Calculated properties

AgSb6Te10 [R-3m]
functional: r2SCAN+rVV10
average imaginary part of the interband relative permittivity (800–2500 nm): 26

HTeO3 [Pna2_1]
functional: r2SCAN+rVV10
effective electron mass in the c direction: 2.2 m₀
electron m* (∥ a): 16 m₀
conduction-band effective mass along b: 23 m₀

MgPd5As [P4/mmm]
functional: r2SCAN
average Bader charge of Mg: 1.62 e
average Bader charge of Pd: -0.36 e
average Bader charge of As: 0.20 e

TaNbP2 [Imm2]
functional: r2SCAN
density of states at the Fermi level: 0.045 per eV per atom

AmO2F2 [R-3m]
functional: r2SCAN+rVV10
shortest Am–O bond length: 1.71 Å
shortest Am–F bond length: 2.39 Å

GdY2Mg3ZnTl2 [Amm2]
functional: r2SCAN
net magnetization: 0.00 μB/atom

LuNi2Ge2 [I4/mmm]
functional: r2SCAN
elastic constant C11: 210 GPa
elastic constant C12: 74.9 GPa
elastic constant C13: 109 GPa
elastic constant C33: 213 GPa
elastic constant C44: 54.9 GPa
elastic constant C66: 36.6 GPa

Sr2ZnGe2Si [P6_3/mmc]
functional: HSE06
computed E_gap: 0.00 eV

Mg3Ga2Al [Ibam]
functional: r2SCAN
average Bader volume of Mg: 7.5 Å3
average Bader volume of Ga: 39.2 Å3
average Bader volume of Al: 16.8 Å3

Cs3NdMo3O12 [Pnma]
functional: r2SCAN shifted to the HSE06 gap
static refractive index n(0): 1.82
high-frequency relative permittivity: 3.33
index of refraction at 589 nm: 1.86
Δn(λ → ∞): 0.029
birefringence (λ = 589 nm): 0.031
Abbe value: 34

Cu2GaSe3 [Imm2]
functional: r2SCAN
EFG tensor eigenvalue Vzz for Cu: -1.14 ×10²¹ V/m²
(Vxx − Vyy)/Vzz at the Cu site: 0.58
magnitude of CQ(Cu): 6.04 MHz
highest pure quadrupole resonance frequency of copper: 3.18 MHz
EFG tensor eigenvalue Vzz for Ga: -2.46 ×10²¹ V/m²
(Vxx − Vyy)/Vzz at the Ga site: 0.67

NiFeCl6 [C2/m]
functional: r2SCAN+U+rVV10
hole effective mass at 9° from [101]: 0.63 m₀
hole eff. mass (b direction): 1.5 m₀
hole effective mass at 10° from [10−1]: 15 m₀

Sr2Ag5Zn4 [Fmmm]
functional: r2SCAN
elastic constant C44: 26.2 GPa
elastic constant C55: 30.0 GPa
elastic constant C66: 21.0 GPa

Ba2Si2O5(OH)2·H2O [Fdd2]
functional: r2SCAN
enthalpy of formation: -2.42 eV per atom

PtAg5 [Cm]
functional: r2SCAN
platinum 5d density of states at the Fermi energy per eV per platinum atom: 0.40
silver 4d density of states at the Fermi energy per eV per silver atom: 0.050

Zn5Al [Cmmm]
functional: r2SCAN
zinc 3d occupation number per atom: 10
centroid of the occupied Zn 3d PDOS (EF = 0): -7.91 eV
aluminum 3p occupation number per atom: 3.4
centroid of the occupied Al 3p PDOS (EF = 0): -4.25 eV